Calculated properties

hydroxylated wurtzite ZnO(0001), with 5.6 bridging OH per nm², reaction O-H* + SiCl4 → O-SiCl3* + HCl (first ligand exchange), cell area 1.08 nm² by HSE06-D3(BJ)//r2SCAN+rVV10 (remark: not checked against measurements; the polar slab has an unscreened field) -> adsorption energy before reaction (negative if bound) -2.02 eV, reaction energy (from the separated reactants to the separated products, at the best site found) -1.42 eV
SiH<sub>3</sub>SiH<sub>2</sub>SiH<sub>2</sub>_ad on the Si termination of tetragonal MoSi<sub>2</sub>(112) already bearing Br adatoms at an areal density of 6.5 nm⁻², supercell area of 1.24 nm² by rev-vdW-DF2 (remark: this method missed its lab check on clean surfaces; the surface itself rearranges; the layer rearranges into a higher form than its reference, and a lower one may exist; the layer has a lower arrangement that the search missed) -> formation energy (against SiH4(g) and H2(g)) -0.14 eV, change in adsorption energy from the clean surface (positive if weaker) 0.88 eV
reaction Mo(CH2CHCH2)Cp(CO)2* → Mo(CH2CHCH2)(CO)2* + (Cp)* on Mo(321) precovered with 6.6 CO per nm², supercell area of 1.67 nm² by harmonic transition-state theory on r2SCAN+rVV10//rev-vdW-DF2 (remark: the same calculation in rev-vdW-DF2 missed its lab check on clean surfaces' barriers; an adsorbate's ring lies on the surface, and has nearly left its metal; the barrier may be far too high, as the path may not begin at the reactant's lowest pose; the path may rise further; only an estimate, as no saddle converged; may be too fast, as any rise to the separated fragments isn't counted) -> log10 of the forward rate constant in s⁻¹ (200 °C) -16.7, log10 of the forward rate constant in s⁻¹ (300 °C) -11.2, log10 of the forward rate constant in s⁻¹ (400 °C) -7.4
reaction Hf(CH3)(NH2)Cp2* + H* → Hf(NH2)Cp2* + CH4* on Hf/N-terminated HfN(100) by harmonic transition-state theory on optB88-vdW//rev-vdW-DF2 (remark: the same calculation in rev-vdW-DF2 missed its lab check on barriers) -> log10 of the forward rate constant in s⁻¹ (200 °C, per site at unit coverages) -7.4, log10 of the forward rate constant in s⁻¹ (300 °C, per site at unit coverages) -3.8, log10 of the forward rate constant in s⁻¹ (400 °C, per site at unit coverages) -1.2, log10 of the backward rate constant in s⁻¹ (300 °C, per site at unit coverages) -5.2